First-principles data

B27 TiSi, -0.8% axial strain in the [010] direction; GGA-PBEsol; DOS near EF (about ±0.2 eV): 0.305 states/eV per atom; E_strain: 0.801 meV per atom; longitudinal stress in uniaxial tension (+) or compression (−): -1.766 GPa
SiSbCl (Ima2), at 1 gigapascals; PBE+D3(BJ); DOS near EF (about ±0.2 eV): 0.363 states/eV per atom
Ag₂CuAl₂ (Immm); r²SCAN; DOS near EF (about ±0.2 eV): 0.285 states/eV per atom
Sr₂ZrRuO₆ (I4/m), +1.6% axial strain in the [001] direction; GGA-PBEsol; DOS near EF (about ±0.2 eV): 0.263 states/eV per atom; spin polarization P close to the Fermi level: -95.24 %; maximum atom-resolved spin moment: 1.060 Bohr magnetons; E_strain: 3.089 meV per atom; longitudinal stress in uniaxial tension (+) or compression (−): 4.662 GPa
InSbSeTe₂ (Imm2), under biaxial strain of +2.4% in the (001) plane; GGA-PBEsol; DOS near EF (about ±0.2 eV): 0.488 states/eV per atom; E_strain: 8.446 meV per atom; average in-plane stress (tensile positive): 1.831 GPa
Ag₅NCl₂ (R3̄m); GGA-PBEsol; DOS near EF (about ±0.2 eV): 0.256 states/eV per atom
VWCN (P3m1); LDA; DOS near EF (about ±0.2 eV): 0.214 states/eV per atom; average electron speed at the Fermi level: 2.762 10⁵ m/s
Ti2S3Te (P3m1); PBE+D3(BJ); DOS near EF (about ±0.2 eV): 0.639 states/eV per atom
Li₂InPb (Fm3̄m); LDA; DOS near EF (about ±0.2 eV): 0.314 states/eV per atom; GH: 20.76 GPa; Young's modulus (Voigt–Reuss–Hill average): 53.50 GPa; C11: 55.84 GPa; C12: 35.38 GPa; C44: 33.21 GPa
HfTe₂ (P3̄m1); rev-vdW-DF2; DOS near EF (about ±0.2 eV): 0.285 states/eV per atom; direction-averaged ωp: 2.389 eV; free-carrier plasma energy in the ab plane: 2.736 eV; Drude ħω_p (c-axis component): 1.464 eV; mean ρ0 × λ over crystal directions: 44.34 10⁻¹⁶ Ω m²; basal-plane ρλ: 34.91 10⁻¹⁶ Ω m²
Ag₂PdSn (Pm), under biaxial strain of -1% in the (001) plane; GGA-PBEsol; DOS near EF (about ±0.2 eV): 0.389 states/eV per atom
CuSnO₂ (P4mm), -3% axial strain in the [100] direction; LDA+SOC; DOS near EF (about ±0.2 eV): 0.422 states/eV per atom; average electron speed at the Fermi level: 3.414 10⁵ m/s
NbTe₂, 2D sheet, isotropic in-plane strain of +1.2%; GGA-PBE; DOS near EF (about ±0.2 eV): 1.024 states/eV per atom; E_strain: 2.843 meV per atom; mean in-plane stress (σxx + σyy)/2 (negative in compression): 0.977 N/m
MnCoPd3Ni3 (P-4m2), +1% biaxial strain in the (001) plane; GGA-PBEsol; DOS near EF (about ±0.2 eV): 1.098 states/eV per atom; spin polarization P close to the Fermi level: -69.20 %; maximum atom-resolved spin moment: 3.496 Bohr magnetons; E_strain: 1.890 meV per atom; average in-plane stress (tensile positive): 2.416 GPa
MoAl₂ (P4/mmm), under biaxial strain of -0.75% in the (001) plane; r²SCAN; DOS near EF (about ±0.2 eV): 0.461 states/eV per atom; average electron speed at the Fermi level: 4.523 10⁵ m/s; E_strain: 1.383 meV per atom; average in-plane stress (tensile positive): -1.603 GPa
A15 Nb₃Sn (Pm3̄n); LAK (remark: doubtful: the average over energy may be far from the value at the Fermi level itself, and can even change the other way); DOS near EF (about ±0.2 eV): 1.346 states/eV per atom